Q: What does r2SCAN+rVV10 give for Sb(TeO3)Cl [Pnma]?
A: The volume is 18.1 Å³ per atom.

Task: estimate the r2SCAN result for a self-trapped electron in Sr5Ga6O14 [P21/c] (remark: no self-trapped carrier was found).
Answer: trapping energy 0.00 eV

Task: estimate the HSE06 result for Li on Zn's site in LaYZn2As2O2 [P4mm].
Answer: transition level above valence band (0/-1) 0.01 eV and transition level below conduction band (0/-1) 1.56 eV

Task: estimate the r2SCAN with HSE06 band edges result for a native Zn interstitial in tetragonal zinc orthotitanate (remark: further charges may be stable).
Answer: unpaired electrons (charge +2) 0.00 and unpaired electrons (charge +1) 1

Task: estimate the r2SCAN result for orthorhombic ditungsten carbide(001) surface (top layer half a layer of C, then W).
Answer: outer atoms move out from slab middle (C) -0.13 Å

Q: What does r2SCAN+rVV10 give for C5H9CdClN2S3(-111) surface [P-1] (top layer 3 H, then H, from the bulk band edges)?
A: The electron affinity is 2.03 eV.

Q: What does r2SCAN with HSE06 band edges give for Pd on Li's site in Li2PdO2 [Immm]?
A: The zero phonon line (electron capture at charge +1) is 1.81 eV, the relaxation energy (electron capture at charge +1) is 0.36 eV, the mean phonon energy (electron capture at charge +1) is 62 meV, the lower bound on the Huang Rhys factor (electron capture at charge +1) is 5.8, the classical barrier to nonradiative capture (electron capture at charge +1) is 1.46 eV and the emission peak if radiative (electron capture at charge +1) is 1.45 eV.

Task: estimate the HSE06 result for CuNi3O4(010) surface [Cmmm] (top layer CuNiO2, then O, from the bulk band edges).
Answer: electron affinity 2.13 eV

Q: What does HSE06 give for Te vacancy in CdBeTe2 [I-42d] (remark: further charges may be stable)?
A: The transition level above valence band (+2/0) is 0.85 eV, the transition level below conduction band (+2/0) is 1.89 eV, the transition level above valence band (0/-2) is 2.13 eV and the transition level below conduction band (0/-2) is 0.60 eV.

Task: estimate the r2SCAN result for a random alloy of C0.933Sn0.067 [Fd-3m] (remark: Its mixing energy is beyond any such alloy's, so the calculation probably failed).
Answer: mixing energy 734.3 meV/atom, interaction parameter 11.801 eV per shared site, density 4.64 g/cm³ and volume above Vegard's law 2.9 %

Q: What does r2SCAN+rVV10 give for the (010) surface of Cu(OH)F [P21/c] (ending in CuF over OH, from the bulk band edges)?
A: The electron affinity is 4.91 eV.

Q: What does HSE06 give for a F antisite on the S site in SrCuSF [P4/nmm]?
A: The transition level above valence band (+1/-1) is 1.41 eV and the transition level below conduction band (+1/-1) is 1.46 eV.

Task: estimate the r2SCAN result for CrRh3(110) surface [Pm-3m] (top layer half a layer of Rh, then CrRh).
Answer: work function 4.47 eV

Q: What does r2SCAN give for ordered MgSe0.5S0.5(10-14) surface [R-3m] (top layer Mg2SeS, then Mg2SeS, from the bulk band edges)?
A: The ionization potential is 5.26 eV.

Task: estimate the r2SCAN with HSE06 band edges result for a Sb antisite on the Cu site in AgCu2SbS4 [I-42m] (in the growth that favours it most) (remark: further charges may be stable).
Answer: formation energy with Fermi level in mid gap 2.15 eV

Task: estimate the DD-RSH-CAM result for an As vacancy in CuAl3As2Se2 [P-4m2] (remark: further charges may be stable).
Answer: transition level above valence band (+1/-1) 1.10 eV, transition level below conduction band (+1/-1) 1.34 eV, transition level above valence band (-1/-2) 2.31 eV, transition level below conduction band (-1/-2) 0.13 eV, transition level above valence band (-2/-3) 2.40 eV and transition level below conduction band (-2/-3) 0.04 eV